## La3InI3 [Pm-3m]
DFT-r2SCAN results
r2SCAN square-wire resistivity ρ (w = 8 nm, T = 300 K): 104.3 μΩ cm

## RbPt4Ge3 [P4/mmm]
DFT-r2SCAN results
r2SCAN square-wire resistivity ρ (w = 8 nm, T = 300 K): 40.1 μΩ cm

## Li2PtH2 [No. 139]
DFT-r2SCAN results
r2SCAN square-wire resistivity ρ (w = 8 nm, T = 300 K): 15.7 μΩ cm

## antiperovskite Lu3InN
DFT-r2SCAN results
r2SCAN square-wire resistivity ρ (w = 8 nm, T = 300 K): 51.9 μΩ cm

## Li5MgSi2 [No. 115]
DFT-r2SCAN results
r2SCAN square-wire resistivity ρ (w = 8 nm, T = 300 K): 35.0 μΩ cm

## LuThP2 [No. 123]
DFT-r2SCAN results
r2SCAN square-wire resistivity ρ (w = 8 nm, T = 300 K): 27.9 μΩ cm

## ReO3 [Cmcm]
DFT-r2SCAN results
r2SCAN square-wire resistivity ρ (w = 8 nm, T = 300 K): 11.3 μΩ cm

## LaRhC2 [Amm2]
DFT-r2SCAN results
r2SCAN square-wire resistivity ρ (w = 8 nm, T = 300 K): 127.7 μΩ cm

## La4PSe3 [No. 221]
DFT-r2SCAN results
r2SCAN square-wire resistivity ρ (w = 8 nm, T = 300 K): 35.5 μΩ cm

## BaRh2P2 [I4/mmm]
DFT-r2SCAN results
r2SCAN square-wire resistivity ρ (w = 8 nm, T = 300 K): 42.6 μΩ cm

## Rh2IrZnAl2 [No. 164]
DFT-r2SCAN results
r2SCAN square-wire resistivity ρ (w = 8 nm, T = 300 K): 18.3 μΩ cm

## LiMg2Ag [No. 225]
DFT-r2SCAN results
r2SCAN square-wire resistivity ρ (w = 8 nm, T = 300 K): 15.6 μΩ cm

## ScTiH3 [No. 160]
DFT-r2SCAN results
r2SCAN square-wire resistivity ρ (w = 8 nm, T = 300 K): 46.9 μΩ cm

## ScMgCd2 [No. 225]
DFT-r2SCAN results
r2SCAN square-wire resistivity ρ (w = 8 nm, T = 300 K): 20.1 μΩ cm

## PdHg4 [Im-3m]
DFT-r2SCAN results
r2SCAN square-wire resistivity ρ (w = 8 nm, T = 300 K): 46.5 μΩ cm

## Ca2Pd [No. 139]
DFT-r2SCAN results
r2SCAN square-wire resistivity ρ (w = 8 nm, T = 300 K): 21.2 μΩ cm

## LiHo2Ni2B6 [No. 65]
DFT-r2SCAN results
r2SCAN square-wire resistivity ρ (w = 8 nm, T = 300 K): 41.2 μΩ cm

## K2SrCu [No. 164]
DFT-r2SCAN results
r2SCAN square-wire resistivity ρ (w = 8 nm, T = 300 K): 25.2 μΩ cm

## HfTa2C2 [No. 166]
DFT-r2SCAN results
r2SCAN square-wire resistivity ρ (w = 8 nm, T = 300 K): 36.2 μΩ cm

## LaNiC2 [No. 9]
DFT-r2SCAN results
r2SCAN square-wire resistivity ρ (w = 8 nm, T = 300 K): 111.4 μΩ cm

## NbTc2Sb [No. 225]
DFT-r2SCAN results
r2SCAN square-wire resistivity ρ (w = 8 nm, T = 300 K): 80.8 μΩ cm

## CoCuBe2 [No. 123]
DFT-r2SCAN results
r2SCAN square-wire resistivity ρ (w = 8 nm, T = 300 K): 14.1 μΩ cm

## Sc2ZrN3 [No. 129]
DFT-r2SCAN results
r2SCAN square-wire resistivity ρ (w = 8 nm, T = 300 K): 32.8 μΩ cm

## YPdPt2 [No. 123]
DFT-r2SCAN results
r2SCAN square-wire resistivity ρ (w = 8 nm, T = 300 K): 22.4 μΩ cm